Compound  Case  Method  Remark  Result
B3 aluminum antimonide  -  r²SCAN  -  on-site force constant of Sb (in any direction) 9.1 eV/Å²
adsorbate-free Mo(110)  C atom (bonded to 3 H and N; one of 6 alike) of intact adsorbed ZrCp(NMe2)3, adsorbate coverage of 0.89 per nm²  r2SCAN on r2SCAN+rVV10 geometries  -  Bader charge of C (ground state) 0.29 e; Bader charge of C (with the core hole, counting its charge) -0.81 e; adsorbate's gain of Bader electrons with the core hole (which overstates the charge transfer) 0.62; range of the initial-state C 1s shifts over the like atoms (highest less lowest) 0.35 eV
an isolated pair of neutral Rb and Y atoms  lowest electronic state found, relative to the separate atoms  scalar-relativistic Hartree-Fock  not checked against measurements  interaction energy (0.3 Å apart) 9129.2 eV; interaction energy (0.35 Å apart) 6103.3 eV; interaction energy (0.4 Å apart) 4257.4 eV; interaction energy (0.45 Å apart) 3108.1 eV; interaction energy (0.5 Å apart) 2269.8 eV; interaction energy (0.6 Å apart) 1224.0 eV
dissociative electron attachment to gas-phase Fe(CO)2(NO)2 producing Fe(CO)(NO)2⁻ and CO  -  ωB97M-V//ωB97X-D3(BJ)  not checked against measurements; spin-contaminated  thermochemical threshold energy at 0 K -0.60 eV
a-TiO2 with a surface OH coverage of 4.1 per nm²  reaction [C6H6N]* + Ru(tmm)(CO)3 → [C6H6N]Ru(tmm)(CO)2* + CO (Ru(tmm)(CO)3 = tricarbonyl(trimethylenemethane)ruthenium) at a full inhibitor layer of aniline (bound by aniline + OH* → C6H6N* + H2O; 2.7 per nm²), lateral cell area: 1.46 nm²  rev-vdW-DF2//r2SCAN+rVV10  not checked against measurements; one patch of a glass that a learned potential made; the separated products may be too high  reaction energy (from the separated reactants to the separated products) 0.42 eV
(10-14)-oriented MgCl2 surface  reaction Mg* + CO(g) → Mg(CO)* at a top Mg atom (originally bonded to 5 Cl), lateral cell area of 1.56 nm²  RPBE//r2SCAN+rVV10  not checked against measurements  reaction energy of the ligand's uptake -0.13 eV
(100)-oriented δ-ZnCl2 surface  ligand transfer Cl* + Al(CH3)3 → CH3* + AlCl(CH3)2, which hands CH3 to a top Zn atom (originally bonded to 4 Cl), lateral cell area of 1.82 nm²  transition-state theory on ωB97M-V//r2SCAN+rVV10  r2SCAN+rVV10 missed its lab check on barriers; the products lie above the transition state  log10 of the rate of crossing the barrier in s⁻¹ (from the gas at 1 Torr, per free site, 150 °C) -0.3; log10 of the rate of crossing the barrier in s⁻¹ (from the gas at 1 Torr, per free site, 250 °C) -0.3; log10 of the rate of crossing the barrier in s⁻¹ (from the gas at 1 Torr, per free site, 350 °C) -0.4; log10 of the rate constant of crossing the barrier in s⁻¹ (from the adsorbed state, 150 °C) 6.2; log10 of the rate constant of crossing the barrier in s⁻¹ (from the adsorbed state, 250 °C) 7.1; log10 of the rate constant of crossing the barrier in s⁻¹ (from the adsorbed state, 350 °C) 7.8
aqueous half-reaction [Cu(SO4)(H2O)5] + e⁻ ⇌ [Cu(SO4)(H2O)3]⁻ + 2 H2O  ligand, in any protonation state: sulfate  r2SCAN-D4/SMD//B3LYP-D4 with no outer waters and a literature proton hydration energy  the same calculation in ωB97M-V/SMD missed its lab check; the method's mean absolute error on like measurements is 0.26 V  standard reduction potential vs SHE 0.00 V